{"formula": "Al2Zn2MgCa", "sg": "P-3m1, no. 164", "xc": "HSE06", "remark": "doubtful: it includes the strain energy of another functional's geometry", "formation enthalpy [eV per atom]": -0.16}
{"formula": "SnPd2Ca", "sg": "R-3m, no. 166", "case": "+4.5% uniaxial strain along [1-100]", "xc": "r²SCAN", "DOS within ~0.2 eV of EF [states/eV per atom]": 0.477, "mean Fermi velocity ⟨vF⟩ [10⁵ m/s]": 7.326, "uniaxial stress σ (positive in tension) [GPa]": 4.213}
{"formula": "ZrSnS4", "sg": "P-3m1", "case": "2 + 2 superlattice", "xc": "HSE06+D3(BJ)", "computed band-gap energy [eV]": 1.79}
{"formula": "VMgO3", "sg": "Cmcm, no. 63", "case": "-2% uniaxial strain along [001]", "xc": "HSE06", "largest on-site spin moment [μ_B]": 0.783, "elastic strain energy [meV atom⁻¹]": 3.813, "uniaxial stress σ (positive in tension) [GPa]": -4.424}